DFT results

[r2SCAN+rVV10] Tl4GeS4 (space group Cc): electrons per atom (filled shells, S 3p) = 4.6, band centre from the valence band top (filled shells, S 3p) = -2.13 eV
[r2SCAN meta-GGA] Mo2LuCsO8 (space group P-3m1): electrons per atom (filled shells, Mo 4d) = 3.4, band centre from the valence band top (filled shells, Mo 4d) = -3.25 eV, electrons per atom (filled shells, O 2p) = 4.8, band centre from the valence band top (filled shells, O 2p) = -1.56 eV